[HSE06] strontium copper aluminum germanide Sr2Cu4AlGe3 in P-4m2: density of states within about 0.4 eV of the Fermi level = 0.354 states/eV per atom
[r2SCAN] MgMoPd6 in P4/mmm, Li substituting for Pd (next to 4 Mo and 8 Pd), 1 in 24: substitution energy = 0.2 eV
[LDA] Ta-Nb-Al compound TaNb3Al12 in P2/m, Nb_Al^{0} defect (site 6 of 6), 32-atom simulation cell, with respect to the elemental phases (remark: doubtful: it includes the strain energy of another functional's geometry): defect formation energy = 1.2 eV
[HSE06] Nb10Mo in C2/m, neutral Nb vacancy (site 4 of 5), 33-atom cell: density of states within about 0.4 eV of the Fermi level = 1.060 states/eV per atom
[r2SCAN] calcium copper oxide CaCu2O4 in Pmna, Hg_Cu defect, substitution level 1/8: net spin moment of the cell = 1 μB, largest spin moment on one atom = 0.197 μB
[LDA] famatinite-type InGa3P4, V_In^{0} defect, 32 atoms per supercell (remark: doubtful): net spin moment of the cell = 0.135 μB, largest spin moment on one atom = 0.011 μB
[vdW-DF3-opt2] Nb-Ir compound NbIr in Pmma, Au_Nb defect (site 2 of 2), substitution level 1/12: density of states within about 0.4 eV of the Fermi level = 0.772 states/eV per atom
[LDA] HfNiSiGe in Pm: density of states within about 0.4 eV of the Fermi level = 0.275 states/eV per atom
[rVV10] 8H-ZnS in P63mc, Ru substituting for Zn (site 2 of 4), 1 in 24: net spin moment of the cell = 2 μB, largest spin moment on one atom = 1.355 μB
[HSE06] KPF6 in R-3, (11-20) surface plane, slab thickness = 11.0 Å (remark: doubtful): electron affinity = 1.3 eV
[r2SCAN] Zn2Si3O8 in C2/m, V_O^{0} defect (next to 3 Si and 1 Zn), 39-atom simulation cell, with respect to the elemental phases: defect formation energy = 6.3 eV
[r2SCAN] TiWCN in P3, Nb_Ti defect (site 3 of 3), substitution level 1/9: density of states within about 0.4 eV of the Fermi level = 0.315 states/eV per atom